DFT results

## Br3ClLiNa3 (R3m, rhombohedral)
PBE results
εs: 4.3